Task: estimate the r²SCAN+rVV10 result for polar Pca2₁ ZrO2 with cation-site fractions of 3.12% Mg and 3.12% W (no applied stress, one SQS realization with cell contents Zr30MgWO64) (remark: not checked against measurements).
Answer: Hill-averaged bulk modulus 198 GPa and Hill shear modulus, G_H 105 GPa

Q: What does GGA-PBEsol give for Hf0.5Zr0.5O2 (polar orthorhombic Pca2₁) doped with Ba on 3.12% of the cation sublattice and charge-balanced by vacancies on 1.56% of O sites (no applied stress, one SQS realization with cell contents Zr16Hf15BaO63) (remark: not checked against measurements)?
A: The Hill-averaged bulk modulus is 198 GPa and the Hill shear modulus, G_H is 100 GPa.

Task: estimate the GGA-PBEsol result for polar orthorhombic (Pca21) ZrO2 with 12.5% Ge on the cation sites, the dopants filling adjacent cation planes in turn, normal to the a axis (fully relaxed Zr28Ge4O64 supercell) (remark: not checked against measurements).
Answer: Hill-averaged bulk modulus 194 GPa and Hill shear modulus, G_H 92 GPa

Task: estimate the r²SCAN+rVV10 result for O-deficient, Lu-doped monoclinic HfO2 (P21/c), 6.25% of cation sites holding Lu and 1.56% of O sites empty for charge neutrality (no applied stress, one SQS realization with cell contents Hf30Lu2O63) (remark: not checked against measurements).
Answer: Hill-averaged bulk modulus 192 GPa and Hill shear modulus, G_H 100 GPa

Q: What does r²SCAN give for ZrO2 (polar orthorhombic Pca2₁) doped with Sb on 18.8% of the cation sublattice and charge-balanced by vacancies on 4.69% of O sites (no applied stress, one SQS realization with cell contents Zr26Sb6O61) (remark: not checked against measurements; uncertain, as one strain is very soft)?
A: The Hill-averaged bulk modulus is 149 GPa and the Hill shear modulus, G_H is 76 GPa.

Task: estimate the r²SCAN+rVV10 result for monoclinic (P21/c) ZrO2 with In on 3.12% of the cation sites and Ta on 3.12% of the cation sites (stress-free, one quasi-random Zr30InTaO64 cell) (remark: not checked against measurements).
Answer: Hill-averaged bulk modulus 167 GPa and Hill shear modulus, G_H 92 GPa

Q: What does HSE06 give for polar orthorhombic (Pca21) HfO2 with Al on 12.5% of the cation sites, Ce on 6.25% of the cation sites and compensating vacancies on 3.12% of the O sites (stress-free, one quasi-random Hf26Al4Ce2O62 cell) (remark: not checked against measurements; the polar phase is strongly distorted; uncertain, as one strain is very soft)?
A: The Hill-averaged bulk modulus is 144 GPa and the Hill shear modulus, G_H is 74 GPa.

Task: estimate the HSE06 result for polar Pca2₁ ZrO2 with cation-site fractions of 3.12% Sc and 3.12% V (no applied stress, one SQS realization with cell contents Zr30ScVO64) (remark: not checked against measurements).
Answer: Hill-averaged bulk modulus 188 GPa and Hill shear modulus, G_H 96 GPa

Q: What does GGA-PBEsol give for polar orthorhombic (Pca21) Hf0.5Zr0.5O2 with N on 3.12% of the anion sites and compensating vacancies on 1.56% of the O sites (stress-free, one quasi-random Hf16Zr16O61N2 cell) (remark: not checked against measurements)?
A: The Hill-averaged bulk modulus is 217 GPa and the Hill shear modulus, G_H is 104 GPa.

Task: estimate the r²SCAN+rVV10 result for tetragonal P42/nmc ZrO2 co-doped with Y on 3.12% of cation sites and F on 1.56% of anion sites (no applied stress, one SQS realization with cell contents Zr31YO63F) (remark: not checked against measurements).
Answer: Hill-averaged bulk modulus 190 GPa and Hill shear modulus, G_H 76 GPa

Q: What does HSE06 give for HfO2 (polar orthorhombic Pca2₁) doped with Y on 18.8% of the cation sublattice and charge-balanced by vacancies on 4.69% of O sites (no applied stress, one SQS realization with cell contents Hf26Y6O61) (remark: not checked against measurements; the polar phase is strongly distorted)?
A: The Hill-averaged bulk modulus is 203 GPa and the Hill shear modulus, G_H is 91 GPa.

Q: What does r²SCAN+rVV10 give for polar orthorhombic (Pca21) HfO2 with Zr on 50% of the cation sites, with the dopants filling adjacent cation planes in turn, normal to the polar phase's a axis (stress-free, Hf16Zr16O64 cell) (remark: not checked against measurements)?
A: The Hill-averaged bulk modulus is 221 GPa and the Hill shear modulus, G_H is 116 GPa.

Q: What does GGA-PBEsol give for HfO2 (polar orthorhombic Pca2₁) doped with Pb on 3.12% of the cation sublattice and charge-balanced by vacancies on 1.56% of O sites (no applied stress, one SQS realization with cell contents Hf31PbO63) (remark: not checked against measurements)?
A: The Hill-averaged bulk modulus is 205 GPa and the Hill shear modulus, G_H is 106 GPa.

Q: What does r²SCAN give for polar orthorhombic (Pca21) ZrO2 with Ga on 3.12% of the cation sites and Nb on 3.12% of the cation sites (stress-free, one quasi-random Zr30GaNbO64 cell) (remark: not checked against measurements)?
A: The Hill-averaged bulk modulus is 192 GPa and the Hill shear modulus, G_H is 101 GPa.

Task: estimate the GGA-PBEsol result for polar orthorhombic HfO2 with Te substituting for 3.12% of the cations (no applied stress, one SQS realization with cell contents Hf31TeO64) (remark: not checked against measurements).
Answer: Hill-averaged bulk modulus 217 GPa and Hill shear modulus, G_H 111 GPa

Q: What does r²SCAN+rVV10 give for P42/nmc tetragonal Hf0.5Zr0.5O2, Zn on 3.12% of cation sites, compensating O vacancies on 1.56% of O sites (no applied stress, one SQS realization with cell contents Zr16Hf15ZnO63) (remark: not checked against measurements)?
A: The Hill-averaged bulk modulus is 169 GPa and the Hill shear modulus, G_H is 56 GPa.

Task: estimate the r²SCAN+rVV10 result for charge-compensated Y/Ce co-doped polar orthorhombic Hf0.5Zr0.5O2 (Pca2_1) with Y on 12.5% and Ce on 6.25% of cation sites and vacancies on 3.12% of O sites (no applied stress, one SQS realization with cell contents Hf13Zr13Y4Ce2O62) (remark: not checked against measurements; the polar phase is strongly distorted; a more distorted form of the stress-free polar phase is lower).
Answer: Hill-averaged bulk modulus 213 GPa and Hill shear modulus, G_H 90 GPa

Task: estimate the r²SCAN+rVV10 result for charge-compensated Y/Ti co-doped polar orthorhombic HfO2 (Pca2_1) with Y on 12.5% and Ti on 6.25% of cation sites and vacancies on 3.12% of O sites (no applied stress, one SQS realization with cell contents Hf26Y4Ti2O62) (remark: not checked against measurements; the polar phase is strongly distorted).
Answer: Hill-averaged bulk modulus 218 GPa and Hill shear modulus, G_H 97 GPa

Task: estimate the r²SCAN result for polar orthorhombic (space group No. 29) HfO2 with Ce on 12.5% of cation sites, the dopants arranged to fill adjacent cation planes normal to c in turn (fully relaxed Hf28Ce4O64 supercell) (remark: not checked against measurements).
Answer: Hill-averaged bulk modulus 212 GPa and Hill shear modulus, G_H 106 GPa

Task: estimate the r²SCAN+rVV10 result for the P21/c monoclinic phase of HfO2 with In dopants on 12.5% of cation sites and Nb co-dopants on 12.5% (no applied stress, one SQS realization with cell contents Hf24In4Nb4O64) (remark: not checked against measurements).
Answer: Hill-averaged bulk modulus 171 GPa and Hill shear modulus, G_H 93 GPa

Q: What does GGA-PBEsol give for polar Pca2₁ HfO2 with cation-site fractions of 3.12% Y and 3.12% Ta (no applied stress, one SQS realization with cell contents Hf30YTaO64) (remark: not checked against measurements)?
A: The Hill-averaged bulk modulus is 217 GPa and the Hill shear modulus, G_H is 112 GPa.

Q: What does r²SCAN+rVV10 give for the P21/c monoclinic phase of HfO2 with Ga dopants on 12.5% of cation sites and Nb co-dopants on 12.5% (no applied stress, one SQS realization with cell contents Hf24Ga4Nb4O64) (remark: not checked against measurements)?
A: The Hill-averaged bulk modulus is 206 GPa and the Hill shear modulus, G_H is 89 GPa.

Q: What does r²SCAN+rVV10 give for dual cation-doped m-Hf0.5Zr0.5O2 (P21/c) with Gd on 12.5% and Ce on 6.25% of cation sites and charge-compensating vacancies on 3.12% of O sites (no applied stress, one SQS realization with cell contents Hf13Zr13Gd4Ce2O62) (remark: not checked against measurements)?
A: The Hill-averaged bulk modulus is 190 GPa and the Hill shear modulus, G_H is 81 GPa.

Task: estimate the r²SCAN result for Hf0.5Zr0.5O2 (polar orthorhombic Pca2₁) doped with Er on 6.25% of the cation sublattice and charge-balanced by vacancies on 1.56% of O sites (no applied stress, one SQS realization with cell contents Hf15Zr15Er2O63) (remark: not checked against measurements).
Answer: Hill-averaged bulk modulus 208 GPa and Hill shear modulus, G_H 103 GPa

Task: estimate the r²SCAN+rVV10 result for polar orthorhombic (Pca21) HfO2 with Y on 3.12% of the cation sites, Sc on 3.12% of the cation sites and compensating vacancies on 1.56% of the O sites (stress-free, one quasi-random Hf30YScO63 cell) (remark: not checked against measurements).
Answer: Hill-averaged bulk modulus 223 GPa and Hill shear modulus, G_H 112 GPa

Q: What does r²SCAN+rVV10 give for monoclinic (P21/c) HfO2 with Ta on 12.5% of the cation sites and N on 6.25% of the anion sites (stress-free, one quasi-random Hf28Ta4O60N4 cell) (remark: not checked against measurements)?
A: The Hill-averaged bulk modulus is 215 GPa and the Hill shear modulus, G_H is 107 GPa.

Task: estimate the r²SCAN result for Hf0.5Zr0.5O2 (polar orthorhombic Pca2₁) doped with Yb on 18.8% of the cation sublattice and charge-balanced by vacancies on 4.69% of O sites (no applied stress, one SQS realization with cell contents Hf13Zr13Yb6O61) (remark: not checked against measurements; the polar phase is strongly distorted).
Answer: Hill-averaged bulk modulus 207 GPa and Hill shear modulus, G_H 88 GPa

Q: What does r²SCAN give for polar orthorhombic Hf0.25Zr0.75O2 with Ge substituting for 3.12% of the cations (no applied stress, one SQS realization with cell contents Zr24Hf7GeO64) (remark: not checked against measurements)?
A: The Hill-averaged bulk modulus is 198 GPa and the Hill shear modulus, G_H is 102 GPa.

Q: What does r²SCAN+rVV10 give for polar orthorhombic ZrO2 with Ti substituting for 6.25% of the cations (no applied stress, one SQS realization with cell contents Zr30Ti2O64) (remark: not checked against measurements)?
A: The Hill-averaged bulk modulus is 183 GPa and the Hill shear modulus, G_H is 104 GPa.

Q: What does HSE06 give for polar orthorhombic (Pca21) Hf0.5Zr0.5O2 with Y on 6.25% of the cation sites, Ti on 3.12% of the cation sites and compensating vacancies on 1.56% of the O sites (stress-free, one quasi-random Zr15Hf14Y2TiO63 cell) (remark: not checked against measurements)?
A: The Hill-averaged bulk modulus is 185 GPa and the Hill shear modulus, G_H is 98 GPa.

Task: estimate the GGA-PBEsol result for polar orthorhombic HfO2 with Zr substituting for 75% of the cations (no applied stress, one SQS realization with cell contents Zr24Hf8O64) (remark: not checked against measurements).
Answer: Hill-averaged bulk modulus 212 GPa and Hill shear modulus, G_H 106 GPa

Q: What does r²SCAN+rVV10 give for the tetragonal polymorph of ZrO2 (P42/nmc) with silicon replacing 6.25% of the host cations (no applied stress, one SQS realization with cell contents Zr30Si2O64) (remark: not checked against measurements)?
A: The Hill-averaged bulk modulus is 196 GPa and the Hill shear modulus, G_H is 53 GPa.